DFT results

When AlCrS$_{4}$Zn (space group Imma) is calculated with r2SCAN+rVV10 (remark: doubtful: it includes the strain energy of another functional's geometry), the formation energy referenced to the I41/amd phases of ZnCr$_{2}$S$_{4}$ and ZnAl$_{2}$S$_{4}$ is -3.266 meV atom⁻¹.